Calculated properties

rev-vdW-DF2 gives the Mo_Si defect at a site 4.2 Å beneath the Ru/Si-terminated (110) surface of CsCl-structured RuSi (remark: this method missed its lab check on pure metals) an E$_{sub}$ (Mo replacing Si, solid Mo and Si as references) of 2.13 eV.

r2SCAN+rVV10 predicts that Sc-doped tetragonal (P42/nmc) ZrO$_2$ with Sc on 6.25% of cation sites and compensating vacancies on 1.56% of O sites (film constrained in plane to the (111) net of the polar phase, biaxially strained by -2%, own lowest-energy orientation, alloy modeled by one Zr$_{30}$Sc$_2$O$_{63}$ SQS) has a mean net Bader charge of Sc of 2.12 e, a mean net Bader charge of Zr of 2.69 e and a mean net Bader charge of O of -1.35 e.

HSE06+D3(BJ) gives an S vacancy with added 2 F near the interface of amorphous SiO2 on monolayer MoS2 (located in the single layer of MoS$_2$, 1.5 Å off interface #1) (remark: one site in one model; a nearby site is lower; a lower state of another sort isn't counted; not checked against measurements) an E$_b$ relative to 2 free F atoms (positive if bound), at fixed charge q = 0 of 6.85 eV.

r2SCAN+rVV10 predicts that the reaction Ru(tmm)(CO)3 → Ru(tmm)(CO)2* + CO (Ru(tmm)(CO)3 = tricarbonyl(trimethylenemethane)ruthenium) at a full inhibitor layer of aniline (bound by aniline + OH* → C6H6N* + H2O; 3.9 per nm²), less one molecule per cell, on a-Ta$_2$O$_5$ with a surface OH coverage of 4.7 per nm² (simulation cell cross-section 1.27 nm²) (remark: not checked against measurements; one patch of a glass that a learned potential made; the slab has a lower form) has a saddle-point energy relative to the isolated reactants of 1.36 eV, an activation energy E$_a$ referenced to the adsorbed state of 1.99 eV, a ΔE‡ shift of the TS level by the inhibitor (inhibited − uninhibited, best site on each) of 0.67 eV, an adsorbed-product state energy with respect to the isolated reactants of 1.01 eV and a reaction energy including product desorption, relative to the separated reactants of 1.16 eV.

r2SCAN+rVV10 with PBEsol's Born charges and ε∞ predicts that perovskite-phase BaTiO$_3$ ((110) film at -2% biaxial strain, space group Amm2, pseudocubic axes a ≤ b, single domain at 0 K and fixed strain) (remark: this method missed its lab check; the cell is polar, so this may be a frozen ferroelectric's response) has an effective dielectric constant perpendicular to the film plane over a ±1 MV/cm field range of 34.8, an induced polarization along the film normal at E = 1 MV/cm (stiffer bias polarity) of 2.80 μC/cm² and an energy stored per unit volume at a through-thickness field of 1 MV/cm of the stiffer polarity of 1.36 J/cm³.

r2SCAN+rVV10 gives the reaction O-SiMe2(NMe2)* + H2O + H2O → O-SiMe2(OH)* + HNMe2 + H2O (co-reactant's ligand exchange; following O-H* + SiMe2(NMe2)2 → O-SiMe2(NMe2)* + HNMe2; the grafted Si is bonded to one O of the surface) on α-cristobalite SiO$_2$(101) with 4.9 Q3 silanols (single Si-OH) per nm² (periodic surface cell, 1.63 nm²) (remark: not checked against measurements) a coadsorption energy of the two molecules prior to reaction (negative when bound) of -0.84 eV, an E$_{rxn}$ (separated products vs. separated reactants) of -0.28 eV, an energy of reaction from isolated reactants to isolated products, at the best site identified of -0.47 eV, an energy of the adsorbed products relative to the separated reactants, before desorption of -1.26 eV and an energy required to desorb both gaseous products of 0.98 eV.

DFT-r2SCAN predicts that an In atom (bonded to 6 O; 3.43 Å from the defect) at interstitial H (charge -1; as H on metal; nearest metals Zn at 1.7 Å, In at 1.8 Å, Zn at 2.5 Å, In at 2.8 Å and Zn at 3.3 Å) in amorphous indium zinc oxide with an atomic In:Zn ratio of 1:1 (remark: not checked against measurements; a learned potential made the glass; usually not the lowest form at this charge; without the cell's charged background, about 0.2 eV higher per unit of positive charge; with the core hole its sign may differ) has an In 1s binding energy shift in the initial-state approximation, relative to the In mean in the pristine film of -0.01 eV and an initial-state In 1s core-level binding energy shift relative to the same atom in the defect-free structure of -0.04 eV.

vdW-DF2 gives SiHMe3 adsorbed on bare cubic TaN(100), distorted (coverage 0.65 per nm², reacted: split into SiC3H9 (on N) and H (on Ta), 1 Si-H bond opened) (remark: the same calculation in r2SCAN+rVV10 missed its lab check; the thin slab distorts; the surface is metastable, as it has a lower form; other products may be lower) an adsorption energy with surface reaction, referenced to the gas-phase molecule (exothermic negative) of -0.90 eV.

CCSD(T)//ωB97X-D3(BJ) gives the reaction W(CO)$_2$(PH$_3$)(g) + e⁻ → W(CO)$_2$⁻(g) + PH$_3$⁺(g) + e⁻ (remark: not checked against measurements; some of this molecule's thresholds have a large triples correction) a thermodynamic threshold energy at 0 K of 10.10 eV.

PBE0-D3(BJ)//ωB97X-D3(BJ) predicts that the F-loss channel forming ZrF$_3$(NH$_3$)⁻ in DEA to gaseous ZrF$_4$(NH$_3$) (remark: not checked against measurements) has a thermodynamic threshold energy at 0 K of 6.18 eV.

RPBE-D3//r2SCAN+rVV10 gives SiMeCl3 adsorbed on amorphous HfO2 with 6.7 OH per nm² (coverage 0.84 per nm², reacted: split into SiCH3Cl2 (on O) and Cl (on Hf), 1 Si-Cl bond opened) (remark: not checked against measurements; one small patch, and a learned potential made the glass; other products may be lower) an adsorption energy with surface reaction, referenced to the gas-phase molecule (exothermic negative) of -1.66 eV.

PBE0-D3(BJ)//ωB97X-D3(BJ) gives gaseous GeMe3I (name: iodotrimethylgermane) (remark: not checked against measurements) an IE_v of 8.86 eV, an AIE of 8.62 eV and an adiabatic electron affinity for forming the anion as weakly bound fragments of 0.17 eV.

rev-vdW-DF2 predicts that AlCl3 adsorbed on bare Ag(111) (coverage 0.87 per nm², intact) has a shortest bond from adsorbate Al to surface Ag of 2.81 Å.

scalar-relativistic r2SCAN predicts that an isolated neutral V–Tc atom pair (lowest electronic state found, relative to the separated-atom limit) (remark: not checked against measurements; r2SCAN's free V atom has a configuration that isn't the lowest in CCSD(T); r2SCAN's free Tc atom has a configuration that isn't the lowest in CCSD(T)) has an interaction energy ΔE$_{int}$ at 1.5 Å of -0.214 eV and an interaction energy ΔE$_{int}$ at 1.6 Å of -2.551 eV.

rev-vdW-DF2//r2SCAN+rVV10 gives the reaction MoO2Cl2 → MoO2Cl* + Cl* at a full inhibitor layer of 1,3-dimethylimidazol-2-ylidene (bound by IMe → C5H7N2* + ½ H2; 2.6 per nm²) on bare Mo(110) slab (simulation cell cross-section 1.54 nm²) (remark: not checked against measurements; an unconfirmed saddle; the inhibitors move aside, over an unknown barrier) a saddle-point energy relative to the isolated reactants of -1.30 eV and an activation energy E$_a$ referenced to the adsorbed state of 0.16 eV.

r2SCAN+rVV10 predicts that Ru/Ir(111) (single adatom, 3% biaxial compression) (remark: not checked against measurements) has an E$_a$ for hopping along the fast-diffusion direction of 0.174 eV.

HSE06 on r2SCAN geometries gives a Ga atom (bonded to 4 O; 3.66 Å from the defect) at an O vacancy holding two H (charge +2; as one H on metal and a hydroxyl; the missing O was bonded to 1 In and 3 Zn; nearest metals Zn at 1.7 Å, Zn at 2.2 Å, Zn at 2.2 Å, In at 2.5 Å and Zn at 3.0 Å) in amorphous In-Ga-Zn oxide (In:Ga:Zn = 2:1:3) (remark: such values missed their lab check; a learned potential made the glass; the sign means little, as η is near 1) a ⁷¹Ga quadrupolar coupling constant C_Q of -8.4 MHz.

r2SCAN+rVV10 gives a rearranged form of bare β-Si3N4(0001), after replacing 2.7 N per nm² by 3 F each (1.50 nm² cell) (remark: a rebuilt layer, which a real surface needn't reach; this coverage is unstable against its neighbours, or a lower structure was missed) a number of back bonds broken in the simulation cell of 2.

r2SCAN+rVV10 gives the TiN/o-Hf$_{0.5}$Zr$_{0.5}$O$_2$/TiN stack in short circuit ((001)-oriented Pca2_1 film, Ti-terminated (111) electrodes) (8 cation planes thick, ordered alloy, rock-salt TiN strained to fit the film, abrupt single-domain model, polarization counted from cubic fluorite, with 1/2 O added for each outermost cation at its top interface, polarized toward the top interface, planes counted from the interface that the polarization points away from) (remark: not checked against measurements) a layer-averaged cation Bader charge (cation layer 1) of 2.19 e, a layer-averaged cation Bader charge (cation layer 2) of 2.67 e, a layer-averaged cation Bader charge (cation layer 3) of 2.67 e, a layer-averaged cation Bader charge (cation layer 4) of 2.67 e, a layer-averaged cation Bader charge (cation layer 5) of 2.67 e and a layer-averaged cation Bader charge (cation layer 6) of 2.67 e.

PBEsol ΔSCF on HSE06 geometries predicts that an O atom (bonded to 2 Al at 1.75 to 1.77 Å with an angle of 110°; 4.8 Å into the amorphous Al2O3 from the interface) in a stack of a-HfO$_2$/a-Al$_2$O$_3$ stack (remark: atoms' shifts narrowly missed their lab check; one small model of the interface; the band offset between the layers probably has the wrong sign) has a ΔBE(O 1s) vs. the amorphous HfO$_2$ interior mean of 0.34 eV, an initial-state contribution to the O 1s core-level shift relative to the mean line inside the amorphous HfO$_2$ of -0.49 eV and an O 1s binding-energy shift due to final-state effects (reference: average line inside the amorphous HfO$_2$ film) of 0.83 eV.

ωB97X-D3(BJ) gives the transition state of the gas-phase reaction HfCp2Cl2 + cyclo[NHSiH2NHSiH2] → Hf(NHSiH2NHSiH2Cl)Cp2Cl (singlet path; second reactant: a molecular model of a silazane ring of two Si; surface modeled: silicon nitride) an absolute frequency of the imaginary mode of 63 1/cm and a Hirshfeld partial charge summed over the first reactant's atoms of 0.13 e.

r2SCAN+rVV10 gives the reaction B-O + H2O → B-OH + H-O of one molecule with one B-O bond in B- and P-doped silica glass with B:P:Si = 3:2:14 (simulated as Si$_{28}$B$_6$P$_4$O$_{75}$) (post-reaction structure for one representative 1.38 Å bond, target B linked to 3 O, leaving-group O linked to 1 B and 1 P at 142° to that bond) (remark: the glass is a bond-switching model) a distance between the attacked B and the leaving O of 2.84 Å, a distance of the molecule's oxygen atom from the attacked boron atom of 1.37 Å, a distance between the O of the molecule and the transferred H of 3.94 Å and a distance between the leaving-group oxygen and the transferring hydrogen of 0.98 Å.

DFT-PBEsol gives BaCu$_2$Sb$_2$ [#129] (cell and coordinates from the r²SCAN meta-GGA) a ballistic conductance per unit area across the (001) plane of 0.185 ×10¹⁵ S/m², a ballistic conductance per unit area across the (100) plane of 0.480 ×10¹⁵ S/m², a ballistic conductance per unit area across the (110) plane of 0.418 ×10¹⁵ S/m², a ballistic conductance per unit area across the (101) plane of 0.452 ×10¹⁵ S/m² and a ballistic conductance per unit area across the (111) plane of 0.407 ×10¹⁵ S/m².

r2SCAN+rVV10 gives AlMe2(OiPr) adsorbed on a free monolayer of MoS2 (associative (non-dissociative) adsorption at 0.72 nm⁻²) a surface deformation energy of 0.01 eV, a deformation energy of the adsorbate of 0.13 eV, an interaction energy between the deformed adsorbate and the deformed surface of -0.82 eV and a change in nonlocal dispersion energy on adsorption of -0.48 eV.

RPBE//rev-vdW-DF2 predicts that CH3CHO adsorbed on W(110) (remark: the same calculation in rev-vdW-DF2 missed its lab check) has an E$_{ads}$ (negative if bound) of -1.23 eV and a formation energy referenced to gas-phase CH$_4$, H$_2$O and H$_2$ of 1.47 eV.

rev-vdW-DF2 predicts that OH* dissociation to H* and O* on the Pt(111) surface (remark: this method missed its lab check) has an intrinsic activation energy of the surface step, from the adsorbed reactant of 0.99 eV.

HSE06 (relaxed in HSE06) gives one added water molecule (whole or as two hydroxyls) in amorphous In-Ga oxide (In:Ga = 3:1) (mean over sites beside voids, Fermi level at the conduction band minimum, against water vapour) (remark: a learned potential made the glass; not checked against measurements, and a related check on crystals missed; without dispersion) a formation energy (charge 0, as two hydroxyls) of -0.83 eV and a formation energy (charge 0, as a whole molecule) of -0.19 eV.

binary-encounter-Bethe (BEB) theory on Hartree-Fock orbitals with an ωB97M-V threshold predicts that gaseous H2CN (name: methaniminyl radical) (remark: not checked against measurements) has a total electron-impact ionization cross section at 100 eV of 3.94 Å², a total electron-impact ionization cross section at 200 eV of 3.23 Å², a total electron-impact ionization cross section at 500 eV of 1.94 Å² and a total electron-impact ionization cross section at 1000 eV of 1.18 Å².

r2SCAN with HSE06 band edges + a polaron self-interaction correction gives $\mathrm{In_{Y}}$ in YAG (Y$_3$Al$_5$O$_{12}$) (dopant-favourable growth limit, (Δμ_In, Δμ_Y) = (-2.98, -8.43) eV with respect to the elements) (remark: not checked against measurements) a defect formation energy ΔH$_D$,q (q = +1, E$_F$ = E$_V$) of -0.60 eV.

rev-vdW-DF2 with HSE06 band edges predicts that Si on As's site in In3AlAs4 [P-43m] (an ordered alloy, with the pure elements as reservoirs) (remark: not checked against measurements) has an E$_{form}$ (E$_F$ at midgap) of 1.54 eV and a preferred defect charge q with the electron chemical potential at mid-gap of -1 e.

DFT-HSE06 gives HfO$_2$:Sc,Ta (12.5 and 12.5 cat%, respectively) in the monoclinic P21/c phase (fully relaxed Hf$_{24}$Sc$_4$Ta$_4$O$_{64}$ supercell, one special quasi-random structure) a one third of the trace of the static dielectric tensor at fixed strain of 17.9, a smallest principal component of the clamped static dielectric tensor of 14.9, a second-largest principal static permittivity at constant strain of 18.5 and a maximum principal value of the clamped static dielectric tensor (constant strain) of 20.5.

transition-state theory on ωB97M-V//r2SCAN+rVV10 gives tetrakis(dimethylamido)titanium adsorbed on a-Al$_2$O$_3$ with a surface OH coverage of 7.2 per nm² (simulation cell cross-section 1.11 nm²) (remark: not checked against measurements; one patch of a glass that a learned potential made; the slab has a lower form) an Arrhenius E$_{des}$ for intact molecular desorption at 250 °C of 1.54 eV, a log10(k$_{des}$/s⁻¹) for molecular desorption at 150 °C of 4.0, a log10(k$_{des}$/s⁻¹) for molecular desorption at 250 °C of 7.5, a log10(k$_{des}$/s⁻¹) for molecular desorption at 350 °C of 9.9 and a log10(k$_{des}$/s⁻¹) for molecular desorption at 450 °C of 11.6.